Calculated properties

| crystal | space group | method | calculated least direct gap [eV] |
|---|---|---|---|
| rubidium tetratitanate | C2/m, #12 | HSE06 | 4.87 |